DFT results

At the r²SCAN level, an O atom (bonded to 1 In and 3 Zn; 3.69 Å from the defect) at interstitial H (charge +1; as a hydroxyl; nearest metals Zn at 2.3 Å, Zn at 2.3 Å, Zn at 2.7 Å, Zn at 2.7 Å and Ga at 2.8 Å) in amorphous 2:1:3 indium-gallium-zinc oxide (remark: not checked against measurements; a learned potential made the glass; without the cell's charged background, about 0.2 eV higher per unit of positive charge; with the core hole its sign may differ) shows an initial-state O 1s binding-energy shift (relative to its element's mean in the defect-free film) of 0.06 eV and an initial-state O 1s binding-energy shift (relative to the same atom without the defect) of -0.12 eV.
At the LDA level, wurtzite AlN with Lu on 33.3% of the cation sites ((0001) film at 0% biaxial strain, one quasi-random Al32Lu16N48 cell) (remark: not checked against measurements) shows a static permittivity perpendicular to c (at fixed strain) of 9.63 and a static permittivity along c (at fixed strain) of 12.62.
According to HSE06-D3(BJ)//r²SCAN+rVV10, the reaction O-H* + Hf(OiPr)4 → O-Hf(OiPr)3* + iPrOH (Hf(OiPr)4 = tetraisopropoxohafnium) on amorphous WO3, OH coverage 4.1 nm⁻² (native WOx model) (slab cell with a surface area of 1.46 nm²) (remark: not checked against measurements; one patch of a glass that a learned potential made; other bonds change too) has a reaction energy (from the separated reactants to the adsorbed products) of -2.96 eV, a reaction energy (from the separated reactants to the separated products) of -1.69 eV and a desorption energy of the gaseous product of 1.28 eV.
At the r²SCAN level, Nb solute at the (10-11)[1-210] symmetrical tilt grain boundary in hcp Ru (on a Ru site at a distance of 1.9 Å from the grain boundary plane, 1 solute atom per 0.66 nm² of boundary) (remark: this method missed its lab check) shows a segregation energy from a substitutional site in bulk Ru (negative if bound) of -0.04 eV.